Simulation summary

[transition-state theory on rev-vdW-DF2//r2SCAN+rVV10] otherwise H-covered Si(001)-2×1 with rebonded SB steps, reaction Ge2H6(g) → Ge2H5* + H* (dissociative adsorption) at the two atoms of the upper terrace's last dimer (bare Si and bare Si), 4.73 nm² cell (remark: r2SCAN+rVV10 missed its lab check on barriers): log10 of the rate of crossing the barrier in s⁻¹ (from the gas at 1 Torr, per free site, 400 °C) = 2.4, log10 of the rate of crossing the barrier in s⁻¹ (from the gas at 1 Torr, per free site, 600 °C) = 2.1, log10 of the rate of crossing the barrier in s⁻¹ (from the gas at 1 Torr, per free site, 800 °C) = 2.0, log10 of the rate of crossing the barrier in s⁻¹ (from the gas at 1 Torr, per free site, 1000 °C) = 2.0, log10 of the rate constant of crossing the barrier in s⁻¹ (from the adsorbed state, 400 °C) = 10.9, log10 of the rate constant of crossing the barrier in s⁻¹ (from the adsorbed state, 600 °C) = 11.2
[transition-state theory on RPBE//r2SCAN+rVV10] Ge(111) surface covered with adsorbed hydrogen, reaction GeH4(g) + H* → GeH3* + H2(g) (exchange with a surface group; the molecule's Ge atom gives one of its own H atoms to the leaving group, and takes the surface's) at a surface Ge atom, 1.25 nm² cell (remark: not checked against measurements): log10 of the rate of crossing the barrier in s⁻¹ (from the gas at 1 Torr, per free site, 300 °C) = -13.1, log10 of the rate of crossing the barrier in s⁻¹ (from the gas at 1 Torr, per free site, 400 °C) = -10.4, log10 of the rate of crossing the barrier in s⁻¹ (from the gas at 1 Torr, per free site, 500 °C) = -8.3
[transition-state theory on RPBE//r2SCAN+rVV10] amorphous SiO2 with a surface OH density of 4.1 nm⁻², reaction O-Si(NCO)3* + H2O → O-Si(NCO)2(OH)* + HNCO (co-reactant's ligand exchange; following O-H* + Si(NCO)4 → O-Si(NCO)3* + HNCO; the grafted Si is bonded to one O of the surface), 1.45 nm² cell (remark: r2SCAN+rVV10 missed its lab check on barriers; a higher saddle may lie on the way; one patch of a glass that a learned potential made): log10 of the rate of crossing the barrier in s⁻¹ (from the gas at 1 Torr, per free site, 100 °C) = -9.9, log10 of the rate of crossing the barrier in s⁻¹ (from the gas at 1 Torr, per free site, 200 °C) = -7.7, log10 of the rate of crossing the barrier in s⁻¹ (from the gas at 1 Torr, per free site, 300 °C) = -6.3, log10 of the rate of crossing the barrier in s⁻¹ (from the gas at 1 Torr, per free site, 400 °C) = -5.2